Simulation summary

- amorphous SiO2 with a surface Si-CH3 density of 4.1 nm⁻², C atom (in CO2; bonded to 2 O, and to C of the surface) of reacted CO2 (turned into C2H3O2 (with CH3 from the slab, on Si)), adsorbed at an areal density of 0.69/nm²: PBEsol ΔSCF on r²SCAN+rVV10 geometries (remark: its lab check passed, but had no case like this; one small patch, and a learned potential made the glass; other products may be lower) E_B(C 1s) (adsorbate-free surface E_vac = 0, calibrated to one experimental line) 293.83 eV
- clean AlN(10-10), C atom (bonded to 3 H and O) of intact adsorbed MeOH, adsorbed at an areal density of 1.08/nm²: PBEsol ΔSCF on r²SCAN+rVV10 geometries (remark: its lab check passed, but had no case like this; at best metastable, as a reacted form is lower) E_B(C 1s) (adsorbate-free surface E_vac = 0, calibrated to one experimental line) 292.13 eV
- amorphous HfO2 with a surface OH density of 6.7 nm⁻², C atom (bonded to 3 H and C; one of 4 alike) of intact adsorbed SiH3(NiPr2), adsorbed at an areal density of 0.84/nm²: PBEsol ΔSCF on r²SCAN+rVV10 geometries (remark: its lab check passed, but had no case like this; one small patch, and a learned potential made the glass) E_B(C 1s) (adsorbate-free surface E_vac = 0, calibrated to one experimental line) 289.78 eV
- Ru(0001), with a quarter layer of O in hcp hollows (2×2), C atom (in C2H6N; bonded to 3 H and N; C-N 1.47 Å) of the adsorbed product of the step Ti(NMe2)4 → Ti(NMe2)3* + NMe2*, coverage 0.99 per nm²: RPBE ΔSCF on r²SCAN+rVV10 geometries (remark: its lab check passed, but had no case like this; the product may have lower forms) C 1s core-level binding energy (CLBE, Fermi-level reference, aligned to one measured peak) 285.27 eV
- clean TiN(100), C atom (bonded to 3 H and Al; one of 2 alike) of intact adsorbed AlMe2(OiPr), adsorbed at an areal density of 0.86/nm²: RPBE ΔSCF on r²SCAN+rVV10 geometries (remark: its lab check passed, but had no case like this; the hole is probably overscreened in this small cell) C 1s core-level binding energy (CLBE, Fermi-level reference, aligned to one measured peak) 284.56 eV
- bare Ir(111) surface, C atom (bonded to H and 2 C, and to Ir of the surface; C-C 1.49 to 1.52 Å, C-surface Ir 2.19 Å) of intact adsorbed RuCp2, adsorbed at an areal density of 0.98/nm²: RPBE ΔSCF on r²SCAN+rVV10 geometries (remark: its lab check passed, but had no case like this; partly dissociated, with a bond stretched by over 18%; at best metastable, as a reacted form is lower) C 1s core-level binding energy (CLBE, Fermi-level reference, aligned to one measured peak) 284.09 eV
- amorphous Al2O3 with a surface OH density of 7.2 nm⁻², C atom (in CO2; bonded to 2 O, and to O of the surface) of reacted CO2 (turned into CHO3 (with OH from the slab, on Al)), adsorbed at an areal density of 0.90/nm²: HSE06 ΔSCF on r²SCAN+rVV10 geometries (remark: one small patch, and a learned potential made the glass; the surface is metastable, as it has a lower form; other products may be lower; less sure, as electrons probably drifted into a level that the hole pulls down) E_B(C 1s) (adsorbate-free surface E_vac = 0, calibrated to one experimental line) 295.78 eV
- hydroxylated MgO(111), with 13.1 bridging OH per nm², C atom (in CH3O3S; bonded to 3 H and S) of the adsorbed product of the step OH* + MeSO3H → O3SMe* + H2O, coverage 1.09 per nm²: r²SCAN ΔSCF on r²SCAN+rVV10 geometries (remark: its lab check passed, but had no case like this; the product may have lower forms) E_B(C 1s) (adsorbate-free surface E_vac = 0, calibrated to one experimental line) 289.08 eV